Task: estimate the r2SCAN+rVV10 result for Sn on Te's site in 2H-MoTe2 in P63/mmc.
Answer: distance from the Sn atom to its nearest neighbour, Mo (charge 0) 2.73 Å, displacement of the Sn atom from the lattice site (charge 0) 0.28 Å, distance from the Sn atom to its nearest neighbour, Mo (charge -1) 2.76 Å and displacement of the Sn atom from the lattice site (charge -1) 0.05 Å